Simulation summary

LC-ωPBE-D3(BJ)/SMD//B3LYP-D4 run on Ge-Si bond oxidation of the SiGe model cluster Ge(OH)3-SiH3 by aqueous peroxyacetic acid/HF, microsolvated by 3 additional waters, 1 M etchant with its components preassociated, oxidation via a stepwise route (remark: this method missed its lab check; the vibrations don't confirm a saddle) finished: Gibbs energy of the eighth transition state relative to the separated reactants (H transfer, 25 °C) = 31.6 kJ/mol